First-principles data

HSE06 gives the (10-11) surface of Cr2O3 (R-3c) (ending in O over Cr, O and Cr, from the bulk band edges) an ionization potential of 7.2 eV.